Simulation summary

When Hf$_2$Nb$_7$C$_6$ [No. 1] is calculated with DFT-PBEsol, the mean distance from Nb to its 3 nearest neighbours is 2.186 Å.

When HfNbTa$_6$C$_4$ [No. 8] is calculated with DFT (r2SCAN), the mean distance from Nb to its 3 nearest neighbours is 2.186 Å and the mean distance from Hf to its 3 nearest neighbours is 2.252 Å.